Computed values

We ran MACE-MPA-0+D3(BJ) (machine-learned potential) on orthorhombic InGa4As2Sb3 in No. 44 (biaxial ε∥ = +1%, (001) plane) and found that its average volume per atom is 27.6 A^3/atom.

We ran HSE on monoclinic La3FeRu2Co6 in No. 12 and found that its average volume per atom is 19.6 A^3/atom.